DFT results

[PBEsol] cubic ZnCd3S4 (P-43m, no. 215): Debye temperature derived from elastic moduli = 244.7 K
[PBE0@PBE] SnGeS2, free-standing 2D crystal: VBM depth below vacuum = 5.4 eV
[rev-vdW-DF2] TiMoTe4 (C2/m): calculated energy gap = 0.0 eV
[PBE] hexagonal WC (P6_3/mmc, no. 194), (10-10) surface, t_film = 7.6 Å: vacuum work function = 4.7 eV [measured: WC (P-6m2): work function 4.3 eV]
[PBE+D3(BJ)] zinc-blende AlAs (F-43m), (110) surface, 4.1 Å film: conduction band minimum below the vacuum level = 3.7 eV [measured: AlAs (zincblende, F-43m): electron affinity 3.5 eV (298 K)]
[RPBE] Sn2PtS4Se2, P replacing Se (PSe) in a sheet, sublattice concentration 1/6: conduction band minimum below the vacuum level = 5.6 eV
[PET-MAD-S 1.6 (machine-learned potential)] TaNbN2 (P-6m2), neutral Nb-on-Ta antisite, 48-atom cell, from the pure elements: formation enthalpy = -0.1 eV
[optB86b-vdW] InGaS3 (R3c), neutral Ga vacancy, 40-atom cell (remark: doubtful): total spin moment per cell = 0.230 Bohr magnetons, max. atomic spin moment ms = 0.030 Bohr magnetons
[PBEsol] trigonal BaSr2Hg3 (P-3m1, no. 164): heat of formation = -0.6 eV atom⁻¹
[r²SCAN] trigonal Sn2GeSi9 (P31m, no. 157): calculated widest band gap in the vicinity of the Fermi level = 0.372 eV, calculated E_LUMO − E_HOMO = 0.372 eV
[PBEsol] Bi2Te2S, neutral Te vacancy (VTe) in a sheet, 35-atom supercell: conduction band minimum below the vacuum level = 4.5 eV
[PBE+D3(BJ)] α-TiBr3, free-standing 2D crystal, layer count 1: average DOS within approximately ±0.2 eV of the Fermi level = 0.752 states/eV per atom, spin polarization P close to the Fermi level = 100 %, max. atomic spin moment ms = 0.811 Bohr magnetons
[PBE] tetragonal HfSiO4 (I-4m2, no. 119), Al replacing Si (AlSi), at a (001) biaxial strain of +1% (ordered structure's axes), site fraction 1/4: total spin moment per cell = 1 Bohr magnetons, max. atomic spin moment ms = 0.087 Bohr magnetons
[r²SCAN] Sc3AlN4 (C2/m), (010) surface, 7.7 Å film: VBM depth below vacuum = 3.6 eV
[LDA] TaGe2, (0001) film, about 9 Å thick, with Si for the outermost Ge: vacuum work function = 4.6 eV
[HSE06@PBE] Al5GaN6, (10-10) film, about 9 Å thick ({11-20} on the underlying hexagonal axes): conduction band minimum below the vacuum level = 2.7 eV